Crystal; Method; Remark; Energy of the defect at the boundary minus that of the same defect in bulk CoSi2 [eV]
diffusion of the pair of substitutional As and a vacancy on Si sites along the Σ11 (113)[1-10] symmetric tilt grain boundary in fluorite CoSi2; RPBE; not checked against measurements; -1.55